Simulation summary

## In23Mg8.6Ga6.6Sn2.9O58.8 glass
r2SCAN with HSE06's shift results
remark: a learned potential made the glass
index of refraction at 633 nm: 2.018

## amorphous Hf60Al16Zr16Ta8 oxide
r2SCAN with HSE06's shift results
remark: a learned potential made the glass
computed Tauc band gap: 5.15 eV
index of refraction at 633 nm: 2.067

## Si–Al–O–N glass (28.7 at.% Si, 10.1 at.% Al, 38.6 at.% O and 22.6 at.% N)
r2SCAN results
remark: a learned potential made the glass
zero-frequency dielectric constant: 6.85

## amorphous La50Si50 oxynitride with 46% N
r2SCAN with HSE06's shift results
remark: a learned potential made the glass
computed Tauc band gap: 3.93 eV
index of refraction at 633 nm: 2.085